Simulation summary

With r²SCAN, we obtain for orthorhombic LaSc2Ga4 [Immm] a states at the Fermi level of 0.59 per eV per atom.
Calculations on cubic Y4SnBi3 [Pm-3m] with r2SCAN+rVV10 yield a states at the Fermi level of 0.28 per eV per atom.
With r²SCAN, we obtain for tetragonal Nb2CrIr9 [P4/mmm] a states at the Fermi level of 0.53 per eV per atom.
With r²SCAN, we obtain for WIr2Al8 [Immm] a states at the Fermi level of 0.15 per eV per atom.
With r²SCAN, we obtain for monoclinic CaY3Ir [P21/m] a states at the Fermi level of 0.86 per eV per atom.
Calculations on monoclinic La3Co2Ge4 [C2/m] with r²SCAN yield a states at the Fermi level of 0.56 per eV per atom.
Calculations on orthorhombic ZrVGa2 [Pnma] with r²SCAN yield a states at the Fermi level of 0.55 per eV per atom.
With r²SCAN, we obtain for rhombohedral Li6CuF12 [R-3] a states at the Fermi level of 0.59 per eV per atom.